Computed values

harmonic transition-state theory on optB88-vdW//rev-vdW-DF2 run on the reaction CH3C(CH)N* → CH2C(CH)N* + H* on Co/Si-terminated CoSi2(110) (remark: the same calculation in rev-vdW-DF2 missed its lab check on barriers) finished: log10 k_fwd (s⁻¹) at 200 °C = 3.3, log10 k_fwd (s⁻¹) at 300 °C = 4.9, log10 k_fwd (s⁻¹) at 400 °C = 6.0, log10 k_b (s⁻¹ per site, unit coverages) at 300 °C = 5.8
harmonic transition-state theory on r2SCAN+rVV10//rev-vdW-DF2 run on the reaction Hf(NH2)CpCl* + H* → Hf(NH2)(Cp)* + HCl* on Hf/N-terminated HfN(100) (remark: the same calculation in rev-vdW-DF2 missed its lab check on barriers; freeing the products takes more than this barrier; probably too high; only an estimate, as no saddle converged; a reactant or product has no intact minimum) finished: log10 of the forward rate coefficient in s⁻¹ per surface site at 200 °C, for unit coverages of the reactants = -19.1, log10 of the forward rate coefficient in s⁻¹ per surface site at 300 °C, for unit coverages of the reactants = -13.3, log10 of the forward rate coefficient in s⁻¹ per surface site at 400 °C, for unit coverages of the reactants = -9.1
harmonic transition-state theory on optB88-vdW//rev-vdW-DF2 run on I loss from SiI2OCH(CH3)2* to give SiIOCH(CH3)2* and I* on Si-terminated C49-TiSi2(021) (a axis shortest, b axis longest) (remark: the same calculation in rev-vdW-DF2 missed its lab check on barriers; the saddle is mainly another motion than the bond's breaking) finished: log10 k_fwd (s⁻¹) at 200 °C = 10.7, log10 k_fwd (s⁻¹) at 300 °C = 10.9, log10 k_fwd (s⁻¹) at 400 °C = 11.1, log10 k_b (s⁻¹ per site, unit coverages) at 300 °C = 5.3
harmonic transition-state theory on rev-vdW-DF2 run on reaction AlCl3F* → AlCl3* + F* on Al-terminated D023-ZrAl3(110) (remark: this method missed its lab check on barriers) finished: log10 k_fwd (s⁻¹) at 200 °C = 11.3, log10 k_fwd (s⁻¹) at 300 °C = 11.6, log10 k_fwd (s⁻¹) at 400 °C = 11.8, log10 k_b (s⁻¹ per site, unit coverages) at 300 °C = 9.3
harmonic transition-state theory on optB88-vdW//rev-vdW-DF2 run on reaction Pt(CH2CHCH2)2* → Pt(CH2CHCH2)* + CH2CHCH2* on Si-terminated PtSi(011) (axes b < a < c) precovered with 3.8 N(CH3)2 per nm², 1.58 nm² cell (remark: the same calculation in rev-vdW-DF2 missed its lab check on clean surfaces' barriers; may be too fast, as any rise to the separated fragments isn't counted) finished: log10 k_fwd (s⁻¹) at 200 °C = 9.8, log10 k_fwd (s⁻¹) at 300 °C = 10.3, log10 k_fwd (s⁻¹) at 400 °C = 10.7, log10 of the reactive uptake coefficient at 300 °C, excluding site blocking by the layer = 0.0
harmonic transition-state theory on r2SCAN+rVV10//rev-vdW-DF2 run on reaction MoHCp2* → MoH(Cp)* + (Cp)* on Mo(321) (remark: the same calculation in rev-vdW-DF2 missed its lab check on barriers; an adsorbate's ring lies on the surface, and has nearly left its metal) finished: log10 k_fwd (s⁻¹) at 200 °C = 10.6, log10 k_fwd (s⁻¹) at 300 °C = 11.0, log10 k_fwd (s⁻¹) at 400 °C = 11.3
harmonic transition-state theory on RPBE//rev-vdW-DF2 run on the reaction cyclo[CCH(O)CH2CH2CCHCH2CH2]* → cyclo[CCCH2CH2CCH(O)CH2CH2]* + H* on Ir(100) finished: log10 k_fwd (s⁻¹) at 200 °C = 11.4, log10 k_fwd (s⁻¹) at 300 °C = 11.7, log10 k_fwd (s⁻¹) at 400 °C = 11.9, log10 k_b (s⁻¹ per site, unit coverages) at 300 °C = 6.7
harmonic transition-state theory on optB88-vdW//rev-vdW-DF2 run on the reaction Al(CH3)2Cl* → Al(CH3)2* + Cl* on Al/Ni-terminated NiAl(110) precovered with 2.4 acac per nm², 1.64 nm² cell, acac: acetylacetonate (remark: the same calculation in rev-vdW-DF2 missed its lab check on clean surfaces' barriers; the saddle has no imaginary mode on a rigid slab; may be too fast, as any rise to the separated fragments isn't counted) finished: log10 k_fwd (s⁻¹) at 200 °C = 12.5, log10 k_fwd (s⁻¹) at 300 °C = 12.6, log10 k_fwd (s⁻¹) at 400 °C = 12.6, log10 of the reactive uptake coefficient at 300 °C, excluding site blocking by the layer = 0.0
harmonic transition-state theory on r2SCAN+rVV10//rev-vdW-DF2 run on reaction Al(CH3CH(CH2)CH3)(iPr-amd)* → Al(CH3CH(CH2)CH3)* + iPr-amd* on Al/Cu-terminated η2-CuAl(001) (axes b < c < a), iPr-amd: N,N'-diisopropylacetamidinate (remark: the same calculation in rev-vdW-DF2 missed its lab check on barriers) finished: log10 k_fwd (s⁻¹) at 200 °C = 2.3, log10 k_fwd (s⁻¹) at 300 °C = 4.4, log10 k_fwd (s⁻¹) at 400 °C = 5.8, log10 k_b (s⁻¹ per site, unit coverages) at 300 °C = 6.2
harmonic transition-state theory on r2SCAN+rVV10//rev-vdW-DF2 run on reaction Al(CH3CH(CH2)CH3)3* → Al(CH3CH(CH2)CH3)2* + CH3CH(CH2)CH3* on Al-terminated θ-CuAl2(001) precovered with 2.7 (Cp) per nm², 1.83 nm² cell (remark: the same calculation in rev-vdW-DF2 missed its lab check on clean surfaces' barriers; the barrier may be too high, as the path starts above the reactants' lowest state; a lower path, on which other bonds change too, may exist; may be too fast, as any rise to the separated fragments isn't counted) finished: log10 k_fwd (s⁻¹) at 200 °C = -5.2, log10 k_fwd (s⁻¹) at 300 °C = -2.1, log10 k_fwd (s⁻¹) at 400 °C = 0.1, log10 of the reactive uptake coefficient at 300 °C, excluding site blocking by the layer = -10.3
harmonic transition-state theory on RPBE//rev-vdW-DF2 run on reaction Rh(hfac)(CO)2* → Rh(CO)2* + hfac* on Rh(111) precovered with 7.6 H per nm², 1.57 nm² cell, hfac: hexafluoroacetylacetonate (remark: the barrier may be too high, as the path starts above the reactants' lowest state; may be too fast, as any rise to the separated fragments isn't counted) finished: log10 k_fwd (s⁻¹) at 200 °C = 6.9, log10 k_fwd (s⁻¹) at 300 °C = 8.1, log10 k_fwd (s⁻¹) at 400 °C = 9.0, log10 of the reactive uptake coefficient at 300 °C, excluding site blocking by the layer = -11.7
harmonic transition-state theory on RPBE//rev-vdW-DF2 run on the reaction Si3H8* → SiH3SiHSiH3* + H* on Si-terminated NiSi2(111) precovered with 8.7 Cl per nm², 1.15 nm² cell (remark: the surface itself rearranges; the reactant is unbound in this method, so this means little) finished: log10 k_fwd (s⁻¹) at 200 °C = -16.8, log10 k_fwd (s⁻¹) at 300 °C = -11.8, log10 k_fwd (s⁻¹) at 400 °C = -8.4
harmonic transition-state theory on optB88-vdW//rev-vdW-DF2 run on conversion of surface-bound Zn(C2H5)2 and WCl6 into surface-bound Zn(C2H5)2Cl and WCl5 on W(110) (remark: the same calculation in rev-vdW-DF2 missed its lab check on barriers; only an estimate, as no saddle converged) finished: log10 of the forward rate coefficient in s⁻¹ per surface site at 200 °C, for unit coverages of the reactants = 6.7, log10 of the forward rate coefficient in s⁻¹ per surface site at 300 °C, for unit coverages of the reactants = 7.7, log10 of the forward rate coefficient in s⁻¹ per surface site at 400 °C, for unit coverages of the reactants = 8.4
harmonic transition-state theory on rev-vdW-DF2 run on reaction CpH* → (Cp)* + H* on Si-terminated HfSi(210) (axes b < c < a) (remark: this method missed its lab check on barriers; the saddle is mainly another motion than the bond's breaking) finished: log10 k_fwd (s⁻¹) at 200 °C = 9.2, log10 k_fwd (s⁻¹) at 300 °C = 9.9, log10 k_fwd (s⁻¹) at 400 °C = 10.4, log10 k_b (s⁻¹ per site, unit coverages) at 300 °C = 3.0, log10 of the reactive sticking probability at 300 °C = 0.0
harmonic transition-state theory on optB88-vdW//rev-vdW-DF2 run on Ru(dmbd)(CO)3(ads) → Ru(CH3C(CH)C(CH2)CH3)(CO)3(ads) + H(ads) on Ru(0001) bearing 3.8 CO per square nanometre, 1.59 nm² cell, dmbd: 2,3-dimethylbutadiene (remark: the same calculation in rev-vdW-DF2 missed its lab check on clean surfaces' barriers; a ligand is bound by another atom than usual; an adsorbed state may be short-lived; may be too fast, as any rise to the separated fragments isn't counted) finished: log10 k_fwd (s⁻¹) at 200 °C = 10.1, log10 k_fwd (s⁻¹) at 300 °C = 10.6, log10 k_fwd (s⁻¹) at 400 °C = 11.0
harmonic transition-state theory on rev-vdW-DF2 run on Si3H8* + F* → SiH3SiH2SiH2* + HF* on Si-terminated Mo3Si(110) with a F precoverage of 14.8 per nm², 1.35 nm² cell (remark: this method missed its lab check on clean surfaces' barriers; the surface itself rearranges; the layer rearranges into a lower form than its reference; it may split as it lands; the layer has a lower arrangement that the search missed; the barrier may be too high, as the path starts above the reactants' lowest state; the layer rearranges into a higher form than its reference, and a lower one may exist; may include a further rebuilding of the surface) finished: log10 of the forward rate coefficient in s⁻¹ per surface site at 200 °C, for unit coverages of the reactants = -15.0, log10 of the forward rate coefficient in s⁻¹ per surface site at 300 °C, for unit coverages of the reactants = -10.6, log10 of the forward rate coefficient in s⁻¹ per surface site at 400 °C, for unit coverages of the reactants = -7.5